According to PBEsol, the (010) surface of Y3RhNi (P21/m) (5.9 Å film) has a density of electronic states g(E) within roughly 0.2 eV on either side of the Fermi level of 0.803 states/eV per atom.
According to PBEsol, the (10-11) surface of HfNi6Ge6 (P6/mmm) (3.8 Å film) has a density of electronic states g(E) within roughly 0.2 eV on either side of the Fermi level of 1.088 states/eV per atom.
According to PBEsol, Er1 Fe2 Si2(1 0 0) surface (No. 139) (5.8 Å thick film) has a density of electronic states g(E) within roughly 0.2 eV on either side of the Fermi level of 2.297 states/eV per atom, a spin polarization near the Fermi level of -69.94 % and a largest atomic spin magnetic moment of 2.591 μ_B.
According to SCAN+rVV10, the (110) surface of AgZn4 (I4/m) (8.7 Å film) (remark: doubtful) has a density of electronic states g(E) within roughly 0.2 eV on either side of the Fermi level of 0.265 states/eV per atom.
According to HSE06, Ca1 Cu1 Ga2 Pd1(1 0 0) surface (No. 119) (4.2 Å thick film) has a density of electronic states g(E) within roughly 0.2 eV on either side of the Fermi level of 0.452 states/eV per atom.
At the HSE06 level, the (100) surface of BaFeRhP2 (I-4m2) (3.8 Å film) shows a density of electronic states g(E) within roughly 0.2 eV on either side of the Fermi level of 0.275 states/eV per atom and a largest atomic spin magnetic moment of 2.971 μ_B.
According to HSE12, the (100) surface of MgZrSn (P4/nmm) (10.2 Å film) has a density of electronic states g(E) within roughly 0.2 eV on either side of the Fermi level of 0.414 states/eV per atom.
At the PBEsol level, Hf2 Mn1 Rh1(1 1 0) surface (No. 123) (4.5 Å thick film) shows a density of electronic states g(E) within roughly 0.2 eV on either side of the Fermi level of 1.010 states/eV per atom, a spin polarization near the Fermi level of -38.76 % and a largest atomic spin magnetic moment of 2.110 μ_B.
At the vdW-DF-C09 level, In1 Ni4 Sb1(1 1 0) surface (No. 63) (10.9 Å thick film) shows a density of electronic states g(E) within roughly 0.2 eV on either side of the Fermi level of 0.734 states/eV per atom.
At the r²SCAN-L level, Ga1 Mg2 Ru1 (No. 194) shows a density of electronic states g(E) within roughly 0.2 eV on either side of the Fermi level of 0.528 states/eV per atom.
At the PBEsol+SOC level, Cu4 Ni1 Rh1(1 1 0) surface (No. 123) (3.6 Å thick film) (remark: doubtful) shows a density of electronic states g(E) within roughly 0.2 eV on either side of the Fermi level of 1.079 states/eV per atom.
At the HSE06 level, Bi1 Sc3 Te2(1 1 0) surface (No. 139) (5.8 Å thick film) shows a density of electronic states g(E) within roughly 0.2 eV on either side of the Fermi level of 0.592 states/eV per atom.
At the r2SCAN level, Hf1 Ru1 Si1(1 0 0) surface (No. 62) (9.5 Å thick film) shows a density of electronic states g(E) within roughly 0.2 eV on either side of the Fermi level of 0.655 states/eV per atom.
At the PBEsol level, Ir4 Ni1 Rh5(1 1 0) surface (No. 123) (3.8 Å thick film) shows a density of electronic states g(E) within roughly 0.2 eV on either side of the Fermi level of 2.019 states/eV per atom, a spin polarization near the Fermi level of -1.69 % and a largest atomic spin magnetic moment of 0.159 μ_B.
At the PBEsol level, tetragonal rutile vanadium(IV) oxide(1 1 0) surface (9.6 Å thick film) shows a density of electronic states g(E) within roughly 0.2 eV on either side of the Fermi level of 0.381 states/eV per atom, a spin polarization near the Fermi level of 80.10 % and a largest atomic spin magnetic moment of 1.268 μ_B.
At the vdW-DF-cx level, Hf3 P1 Te3(0 1 0) surface (No. 11) (9.6 Å thick film) shows a density of electronic states g(E) within roughly 0.2 eV on either side of the Fermi level of 0.447 states/eV per atom.
According to AM05, Ca3 Cu4 Si2 (No. 12) has a density of electronic states g(E) within roughly 0.2 eV on either side of the Fermi level of 0.408 states/eV per atom.
At the r2SCAN level, Pt1 Ti1(1 1 0) surface (No. 123) (5.9 Å thick film) shows a density of electronic states g(E) within roughly 0.2 eV on either side of the Fermi level of 1.495 states/eV per atom.
At the r2SCAN level, As1 Hg1 Sb1 Sn3(0 1 0) surface (No. 11) (4.1 Å thick film) (remark: doubtful) shows a density of electronic states g(E) within roughly 0.2 eV on either side of the Fermi level of 0.253 states/eV per atom.
At the r2SCAN level, Au1 Pd8(1 0 0) surface (No. 139) (8.3 Å thick film) shows a density of electronic states g(E) within roughly 0.2 eV on either side of the Fermi level of 1.948 states/eV per atom.
According to HSE06, F6 K2 Na1 Zn1(1 1 0) surface (No. 225) (11.7 Å thick film) has a density of electronic states g(E) within roughly 0.2 eV on either side of the Fermi level of 0.628 states/eV per atom.
At the HSE06 level, N1 Ni6 Zn2(1 1 1) surface (No. 225) (16.6 Å thick film) shows a density of electronic states g(E) within roughly 0.2 eV on either side of the Fermi level of 0.341 states/eV per atom.
According to LDA, Ge3 Pt2 W1(1 1 0) surface (No. 26) (10.1 Å thick film) has a density of electronic states g(E) within roughly 0.2 eV on either side of the Fermi level of 0.413 states/eV per atom.
According to PBEsol, Pt3Sn4 (C2/m) has a density of electronic states g(E) within roughly 0.2 eV on either side of the Fermi level of 0.322 states/eV per atom.